crystal; method; remark; result
Fm-3m ZrO2(111), distorted by relaxation, on Fm-3m TaN(100); r²SCAN+rVV10; this method missed its lab check; out-of-plane high-frequency dielectric constant of the film 5.24
P63/mmc Ti2AlN(0001) on P63/m Si3N4(10-10); r²SCAN+rVV10 with HSE06 band edges; this method failed a lab check: a barrier's change between two metals on one substrate; "Schottky barrier to the conduction band 3.10 eV; Schottky barrier to the valence band 2.69 eV"
tetragonal In(110) contact to cubic Ag2O(100); r²SCAN+rVV10 with HSE06 band edges; this method failed a lab check: a barrier's change between two metals on one substrate; "Schottky barrier to the conduction band 0.01 eV; Schottky barrier to the valence band 1.02 eV"
cubic TmAu(110) contact to tetragonal CaCrO4(101); r²SCAN+rVV10 with HSE06 band edges; "this method failed a lab check: a barrier's change between two metals on one substrate; 4f levels left out"; "Schottky barrier to the conduction band 0.22 eV; Schottky barrier to the valence band 3.34 eV"
Ir3Sc/a-HfSiO4 interface; DFT-r2SCAN; "a learned potential made the glass; this method failed a lab check: effective work function on HfO₂"; EWF 4.331 eV
TiN(001) on top of Sr-terminated SrZrO3(101); r²SCAN+rVV10 with HSE06 band edges; -; Schottky barrier to the conduction band 0.49 eV
WSSe/ZrSe2 vdW heterojunction; r²SCAN+rVV10 with HSE06 band edges; this method failed a lab check: barrier for holes; valence band step from the top layer to the bottom layer -0.709 eV
Ca in Ru at 600 K; DFT-r2SCAN; -; "grain-boundary segregation free energy ΔG_seg -0.829 eV; grain boundary segregation energy for the lowest-energy site -1.696 eV; misfit volume ΔV 8.000 Å³"